{"compound": "ordered Cd0.5Hg0.5Te (11-20) surface", "space_group": "P3m1", "system": "slab thickness = 9.2 Å", "method": "HSE06", "calculated lowest direct bandgap [eV]": 1.888}
{"compound": "NiV2O6 (nickel metavanadate)", "space_group": "C2/m", "method": "rev-vdW-DF2", "average layer-to-layer distance [Å]": 6.924}
{"compound": "Li8S3O", "space_group": "Pm-3m", "method": "PBE", "εs": 12}
{"compound": "ordered W0.5Mo0.5 (001) surface", "space_group": "P2_1/m", "system": "slab thickness = 10.3 Å", "method": "r2SCAN", "remark": "doubtful: it includes the strain energy of another functional's geometry", "E_surf [J/m²]": 3.6}
{"compound": "ZnAl2Se4", "space_group": "I-4", "method": "r2SCAN", "remark": "doubtful", "hole effective mass mh* harmonically averaged over directions [m_e]": 0.467}
{"compound": "HfZr2TiO8", "space_group": "P2", "system": "As substituting for O (site 4 of 4), 4.17% As", "method": "mBJ", "maximum atom-resolved spin moment [μ_B]": 0.448}
{"compound": "MgZnSn2O6", "space_group": "R3", "system": "neutral Sn self-interstitial, simulation box of 40 atoms", "method": "PBE", "maximum change in position of a host atom [Å]": 1.216}
{"compound": "ScGaInN3", "space_group": "Pm", "method": "RPBE", "calculated band-gap energy [eV]": 0.7}
{"compound": "ScTaO4", "space_group": "Cmmm", "system": "neutral Sc-on-Ta antisite, 24-atom cell", "method": "PBEsol", "remark": "doubtful: the moment doesn't fit the electron count, so bands are partly filled on this k-mesh", "calculated largest spacing between adjacent energy levels near the Fermi level [eV]": 3.027, "calculated energy separation between the highest filled and lowest empty states [eV]": 0.000}
{"compound": "Ta2NbC3 (001) surface", "space_group": "I4/mmm", "system": "slab thickness = 13.5 Å", "method": "PBEsol", "density of states within about 0.2 eV of the Fermi energy [states/eV per atom]": 0.301}
{"compound": "MoSi2-type Au2Al (001) surface", "space_group": "I4/mmm", "system": "slab thickness = 8.7 Å", "method": "PW91", "density of states within about 0.2 eV of the Fermi energy [states/eV per atom]": 0.305}
{"compound": "InAl2P3", "space_group": "P3m1", "system": "sheet, 1 layer", "method": "rVV10", "enthalpy of formation [eV per atom]": 0.2}